Crystal, Symmetry, Functional, E_f [eV atom⁻¹]
tetragonal Pa₂BaCs₂O₇, "I4/mmm, No. 139", r2SCAN meta-GGA, -3.3
Sr2Zn3GaSn4, P-4m2, r2SCAN meta-GGA, -0.4
orthorhombic YCaGe₂, "Amm2, No. 38", r2SCAN meta-GGA, -0.8
monoclinic MgK₂P₂S₆, "P2₁/c, No. 14", r²SCAN+rVV10, -1.0
Ba2LaHfO6, C2/m, r2SCAN meta-GGA, -3.2
hexagonal AlAuNb, "P6₃/mmc, No. 194", r2SCAN meta-GGA, -0.3
orthorhombic ReMo₃Nb₄, "Pmmm, No. 47", r2SCAN meta-GGA, -0.2
tetragonal Bi₄GaLa₂, "P4̄m2, No. 115", r²SCAN+rVV10, -0.7
NaLi2AsF6, R3, r2SCAN meta-GGA, -2.7
trigonal U₂AcK₃O₉, "P3̄m1, No. 164", r2SCAN meta-GGA, -3.0
VPd2Au, Pmmm, r2SCAN meta-GGA, -0.3
La2RhPd, P21/m, r2SCAN meta-GGA, -0.8
monoclinic NiScY, "P2₁/m, No. 11", r2SCAN meta-GGA, -0.3
Pt, Im-3m, r2SCAN meta-GGA, 0.1
rhombohedral Y₂NS, "R3m, No. 160", r2SCAN meta-GGA, -2.0
orthorhombic VLaAs₃, "Pbcm, No. 57", r2SCAN meta-GGA, -0.9
orthorhombic La₂LiCsO₄, "Cmcm, No. 63", r2SCAN meta-GGA, -2.9
tetragonal Pd₆YCa, "P4/mmm, No. 123", r2SCAN meta-GGA, -0.7
monoclinic ScPdAcSe₃, "P2₁/m, No. 11", r2SCAN meta-GGA, -1.8
monoclinic NbTaHf₂C₄, "P2/m, No. 10", r2SCAN meta-GGA, -0.9
orthorhombic In₃PtSr, "Pnma, No. 62", r2SCAN meta-GGA, -0.7
monoclinic Pd₈SbSe₂, "C2/m, No. 12", r2SCAN meta-GGA, -0.3
orthorhombic Pt₅Rh₆V, "Cmmm, No. 65", r2SCAN meta-GGA, -0.2
tetragonal PtRh₄Ru₄, "I4/mmm, No. 139", r2SCAN meta-GGA, 0.0